{"formula": "strontium indium phosphide (SrIn2P2)", "sg": "P2_1/m", "xc": "r2SCAN+rVV10 shifted to the HSE06 gap", "n(0)": 3.24, "electronic part of the relative permittivity (εel)": 10.5, "index of refraction at 589 nm": 3.92, "Δn(λ → ∞)": 0.095, "Δn(589 nm)": 0.159, "direct absorption edge (α = 1 μm⁻¹) [eV]": 1.62}
{"formula": "Y-Zn-Ga compound Y3Zn2Ga", "sg": "P4/mmm", "xc": "DFT-r2SCAN", "per-atom electron population of the occupied Ga(4p) states": 2.4, "occupied Ga 4p band center relative to the Fermi level [eV]": -1.90}
{"formula": "Ho-Ni-Ga compound HoNiGa", "sg": "Pnma", "xc": "DFT-r2SCAN", "ΔHf [eV per atom]": -0.69}
{"formula": "thallium silver rhodium chloride (TlAg2RhCl8)", "sg": "P2/m", "xc": "r2SCAN+rVV10 shifted to the HSE06 gap", "n(0)": 2.42, "electronic part of the relative permittivity (εel)": 5.83, "index of refraction at 589 nm": 3.18, "Δn(λ → ∞)": 0.337, "Δn(589 nm)": 1.215, "direct absorption edge (α = 1 μm⁻¹) [eV]": 2.06}